First-principles data

Task: estimate the DFT (r2SCAN) result for a neutral O interstitial in MgSiP2O8 (Amm2) (24-atom cell, from the pure elements).
Answer: formation energy 3.06 eV

Q: What does LAK give for the neutral Mo self-interstitial in trigonal Mo2S2SeTe (P3m1) (24-atom cell, from the pure elements) (remark: doubtful: it includes the strain energy of another functional's geometry)?
A: The formation energy is 3.98 eV.

Q: What does PBE+D3(BJ) give for a neutral Al antisite on the In site (site 2 of 4) in trigonal InAlN2 (P3m1) (48-atom cell, from the pure elements) (remark: doubtful: it includes the strain energy of another functional's geometry)?
A: The formation energy is -3.42 eV.

Task: estimate the DFT (PBEsol) result for a neutral interstitial Cu atom in rock salt NaCl (32-atom cell, Na-rich) (remark: doubtful: it includes the strain energy of another functional's geometry).
Answer: formation energy 3.85 eV

Q: What does revTPSS give for a neutral vacancy on the Mo sublattice (next to 3 S and 3 Se) in orthorhombic Mo2S3Se (Pmn2_1) (24-atom cell, from the pure elements) (remark: doubtful: it includes the strain energy of another functional's geometry)?
A: The formation energy is 5.91 eV.

Q: What does PET-OMat-S+D3(BJ) (machine-learned potential) give for a neutral Na antisite on the Br site in rhombohedral Na2ClBr (R-3m) (28-atom cell, from the pure elements)?
A: The formation energy is 5.36 eV.

Task: estimate the rev-vdW-DF2 result for a neutral S-on-Se antisite (next to 3 W) in W3MoS5Se3 (Pm) (24-atom cell, from the pure elements).
Answer: formation energy -0.62 eV

Q: What does DFT (PBEsol) give for a neutral Br-on-I antisite in CsCaI2Br (Pmmm) (30-atom cell, from the pure elements)?
A: The formation energy is -0.45 eV.

Task: estimate the DFT (LDA) result for a neutral vacancy on the Cu sublattice in cubic NaCu2 (Fd-3m) (48-atom cell, Cu-rich) (remark: doubtful: it includes the strain energy of another functional's geometry).
Answer: formation energy 1.04 eV

Task: estimate the DFT (PBE) result for a neutral single vacancy (site 1 of 2) in rhombohedral Mg (R-3m) (27-atom cell, from the pure elements).
Answer: formation energy 0.86 eV

Q: What does SevenNet-l3i5 (machine-learned potential) give for a neutral H interstitial in ZrO2 (Pca21) (24-atom cell, O-rich)?
A: The formation energy is 1.44 eV.

Task: estimate the DFT (r2SCAN) result for a neutral Ge vacancy in chalcopyrite ZnGeAs2 (I-42d) (32-atom cell, from the pure elements) (remark: doubtful: it includes the strain energy of another functional's geometry).
Answer: formation energy 3.41 eV

Task: estimate the DFT (PBE) result for a neutral vacancy on the Te sublattice in tetragonal ZnTe (I-4m2) (under -1.2% of biaxial strain in the (001) plane, 32-atom cell, Zn-rich).
Answer: formation energy 1.95 eV

Task: estimate the DFT (PBEsol) result for the neutral Cl self-interstitial in cubic Li6ZnCl8 (Fm-3m) (30-atom cell, from the pure elements).
Answer: formation energy 2.23 eV

Q: What does optB88-vdW give for a neutral C interstitial in LuRu3C (Cmmm) (under +2.4% of biaxial strain in the (110) plane (on the ordered crystal's own axes), 30-atom cell, from the pure elements) (remark: doubtful: it includes the strain energy of another functional's geometry)?
A: The formation energy is 0.63 eV.

Q: What does DFT (r2SCAN) give for a neutral vacancy on the Te sublattice (site 3 of 4) in monoclinic Cd5SeTe4 (Cm) (30-atom cell, from the pure elements)?
A: The formation energy is 2.89 eV.

Q: What does DFT (PBEsol) give for a neutral vacancy on the Sb sublattice (next to 1 Al and 3 In) in trigonal In2AlSb3 (P3m1) (24-atom cell, from the pure elements)?
A: The formation energy is 2.17 eV.

Q: What does DFT (PBEsol) give for a neutral vacancy on the O sublattice in rhombohedral BiRuO3 (R3c) (30-atom cell, from the pure elements)?
A: The formation energy is 3.13 eV.

Q: What does MACE-MPA-0 (machine-learned potential) give for a neutral vacancy on the Sn sublattice in rhombohedral Si2GeSn (R3m) (52-atom cell, from the pure elements)?
A: The formation energy is 1.13 eV.

Q: What does MACE-MPA-0 (machine-learned potential) give for a neutral W antisite on the Nb site in trigonal NbWMo (P3m1) (27-atom cell, from the pure elements)?
A: The formation energy is 0.04 eV.

Task: estimate the DFT (PBEsol) result for a neutral In-on-Sc antisite (site 1 of 3) in Sc5InN6 (P-3m1) (36-atom cell, from the pure elements) (remark: doubtful).
Answer: formation energy 4.60 eV

Task: estimate the r2SCAN+SOC result for a neutral Ga antisite on the Sb site (site 2 of 2) in orthorhombic In2Ga4P3Sb3 (Pmm2) (24-atom cell, from the pure elements) (remark: doubtful: it includes the strain energy of another functional's geometry).
Answer: formation energy 0.97 eV

Q: What does MACE-MPA-0+D3(BJ) (machine-learned potential) give for a neutral Mo vacancy (next to 3 S and 3 Se) in Mo2SSe3 (P3m1) (24-atom cell, from the pure elements)?
A: The formation energy is 4.44 eV.

Q: What does r2SCAN+rVV10 give for a neutral Sb vacancy (site 1 of 6) in Ga5AlSb6 (P3m1) (36-atom cell, from the pure elements) (remark: doubtful: it includes the strain energy of another functional's geometry)?
A: The formation energy is 3.52 eV.

Task: estimate the SevenNet-l3i5 (machine-learned potential) result for a neutral In antisite on the Sb site (site 4 of 6) in monoclinic In5Al3P2Sb6 (Pm) (32-atom cell, from the pure elements).
Answer: formation energy 0.94 eV

Q: What does DFT (PBEsol) give for a neutral vacancy on the Ti sublattice in orthorhombic HfTiSi2 (Pmn2_1) (32-atom cell, from the pure elements)?
A: The formation energy is 3.37 eV.

Q: What does DFT (PBEsol) give for a neutral Ba interstitial in Ba2ZrSnO6 (P4/mmm) (30-atom cell, from the pure elements) (remark: doubtful: it includes the strain energy of another functional's geometry)?
A: The formation energy is 8.04 eV.

Task: estimate the DFT (PBEsol) result for a neutral vacancy on the Ir sublattice (site 3 of 3) in monoclinic IrPtSi2 (Cm) (32-atom cell, from the pure elements).
Answer: formation energy 2.63 eV

Task: estimate the PET-OMat-S (machine-learned potential) result for a neutral Hf antisite on the Nb site in tetragonal HfTaNbC3 (I4mm) (30-atom cell, from the pure elements).
Answer: formation energy -1.10 eV

Q: What does SevenNet-l3i5 (machine-learned potential) give for a neutral vacancy on the I sublattice in a sheet of BaBrI (36-atom cell, from the pure elements)?
A: The formation energy is 1.76 eV.

Task: estimate the DFT (PBEsol) result for a neutral F vacancy (site 3 of 4) in Mg3NiF8 (P2/m) (24-atom cell, from the pure elements).
Answer: formation energy 4.43 eV

Q: What does TPSS give for a neutral vacancy on the Al sublattice (site 1 of 2) in triclinic Ga2AlAs3 (P1) (24-atom cell, from the pure elements) (remark: doubtful: it includes the strain energy of another functional's geometry)?
A: The formation energy is 3.59 eV.